Simulation summary

Formula, Space group, Case, Method, Remark, Result
amorphous In-Zn-O with In:Zn = 1:3, -, "H atom (of a hydroxyl; nearest O at 0.972 and 2.09 Å; its O has Zn at 2.00 Å (which has 4 O), Zn at 2.08 Å (4 O), Zn at 2.10 Å (4 O)) at interstitial H (charge -1; as a hydroxyl; nearest metals In at 2.5 Å, Zn at 2.5 Å, Zn at 2.6 Å, Zn at 2.6 Å and Zn at 2.7 Å)", r2SCAN meta-GGA, "such values missed their lab check, which had only other elements; a learned potential made the glass; it may ionize in a larger cell; metals trap two of the electrons, and in HSE06 such forms are almost never as stable as charge +1; includes a lasting rearrangement of the glass", ²H quadrupole coupling constant C_Q 0.273 MHz; EFG tensor asymmetry 0.05
4H-SiC, "P63mc, hexagonal", "As_Si–Cl_C complex, most stable geometry for each charge state", DD-r2SCAN, its two charges lie on unlike sites or axes; not checked against measurements, "(2+/+) CTL above the VBM 2.37 eV; d(E_T − E_V)/dp, +2/+1 level 6 meV/GPa; pressure coefficient of the energy separation from the (+2/+1) level up to the CBM -3 meV/GPa"
bare β-Ga2O3 (010) surface, -, "C atom (in C2H6N; bonded to 3 H and N; one of 2 alike) of the adsorbed product of the step Hf(NMe2)4 → Hf(NMe2)3* + NMe2*, surface coverage 0.73 nm⁻²", r2SCAN+rVV10, "the surface is metastable, as it has a lower form; the product may have lower forms", distance from C to its nearest bonded H neighbour 1.09 Å; longest C-H bond distance 1.10 Å; d(C–N) 1.48 Å; vertical distance above the highest heavy atom of the adsorbate-free surface 2.2 Å
ferroelectric orthorhombic HfO2, -, "point defect Y_Hf, charge +1, spin 1, about C1 symmetry, nucleus: Y with 7 O at 2.14 to 2.41 Å, part of the defect, 4.63 Å from the atom with the most spin", r2SCAN on HSE06 geometries, "a lower, rearranged state exists; the defect's images may have set the spin's place; the electron may be partly the host's own; the isotropic part lacks core polarization", ⁸⁹Y Fermi contact coupling a_iso -0.80 MHz; anisotropic ⁸⁹Y hyperfine parameter b (A∥ = a + 2b) -0.70 MHz